Calculated properties

With r2SCAN, with faces that a learned potential relaxed and DFT didn't, we obtain for Al₈Cu₄Dy (I4/mmm) (face: (0 0 1)) a nanoparticle formation energy ΔEf at a size of 5 nm, using slab models relaxed only with a machine-learned interatomic potential of -0.185 eV per atom.
Calculations on Hf₆Lu₈O₂₃ (P1) (without spin polarization) with r2SCAN meta-GGA yield an atomic volume of 12.8 A^3/atom.
With HSE06+D3, we obtain for ordered GaTe₀.₅S₀.₅ (Pmma) a computed energy band gap of 1.28 eV.
Calculations on Ir₂MnCa₂ (Immm) with r2SCAN meta-GGA yield a magnetic moment of 0.00 μB/atom.
Calculations on wurtzite-derived Mg2SbN3 (Cmc21) with r2SCAN meta-GGA yield a calculated density of 4.35 g/cc, an E_hull (compound itself excluded from the hull) of -14 meV/atom and a cohesive energy of the solid of 3.92 eV per atom.
Calculations on TlY3F10 (Fm-3m) with DD-r2SCANH with spin-orbit coupling yield a DD-r2SCANH minimum direct gap minus fundamental gap of 0.10 eV.
With r2SCAN meta-GGA, we obtain for the (10-12) surface of Zr5As3O (P63/mcm) a WF of 3.44 eV.
With r2SCAN meta-GGA, we obtain for AlOs₄Nb₂Sc (P4/mmm) a calculated density of 13.65 g/cc, an E_hull (compound itself excluded from the hull) of 18 meV/atom, a cohesive energy of the solid of 7.14 eV per atom and an electronic DOS g(EF) of 0.08 per eV per atom.
Calculations on Bi₃Ge₅O₁₈BTe (P1) with r2SCANh yield a ΔHf of -1.65 eV per atom.
Calculations on Mo₂TaRuSc₁₇O₃₆ (P1) with r2SCAN meta-GGA yield a shear elastic modulus of 79 GPa and an elastic modulus of 207 GPa.
Calculations on the (411) face of Ru₂Cr₂La₃SrO₁₂ (Pmc2₁) with r2SCAN meta-GGA yield a surface energy γ of 1.45 J m-2.
With r2SCAN+rVV10, we obtain for the (311̄) face of ScLuNa₂O₄ (C2/m) a surface energy γ of 1.01 J m-2.
Calculations on PtGe₂O₆ (P4₂/mnm) with r2SCAN meta-GGA yield a calculated density of 8.18 g/cc, an E_hull (compound itself excluded from the hull) of 2 meV/atom and a cohesive energy of the solid of 4.81 eV per atom.
With r2SCAN, against HSE06's band edges, we obtain for an As substitutional on Se in ordered BeSe₀.₇₅S₀.₂₅ (Pmn2₁) a distance of the deepest charge transition level from the closer band edge of 1.15 eV, an acceptor CTL w.r.t. VBM of 1.15 eV, a defect capture barrier Eb (classical) of 3.93 eV and a peak position of the acceptor luminescence band of 2.61 eV.
With r2SCAN meta-GGA, we obtain for Ni6Pt (C2/m) a magnetic moment of 0.70 μB/atom.
With HSE06 hybrid DFT, we obtain for CoCrO3 (R-3) a magnetic moment of 0.00 μB/atom.
With r2SCAN+rVV10, we obtain for the (112̄8) face of ordered MgSe₀.₇₅S₀.₂₅ (P6̄m2) a valence band maximum below the vacuum level of 5.36 eV.
With r2SCAN+U, we obtain for Ti₂PtO₆ (Pnma) a ΔHf of -2.35 eV per atom.
With r2SCAN meta-GGA, we obtain for ScY₂N₃ (P3̄m1) a computed energy band gap of 0.46 eV.
With r2SCAN+rVV10, we obtain for Cd₂Li₈As₂Se₃ (R3̄m) a magnetic moment of 0.00 μB/atom.
With the study of doping limits (r2SCAN+rVV10, against HSE06's band edges), we obtain for Si₂Te₃ (P3̄) a p-type doping limit above the VBM of -0.06 eV.
With r2SCAN meta-GGA, we obtain for Ag3Al5S9 (P1) a shear elastic modulus of 21 GPa and an elastic modulus of 55 GPa.
Calculations on Ta₂Te₂O₁₁ (Imm2) with r2SCAN meta-GGA yield an atomic volume of 18.5 A^3/atom.
With DFT (PBEsol), we obtain for Lu₂O₂Te (P2₁/m) an atomic volume of 18.7 A^3/atom.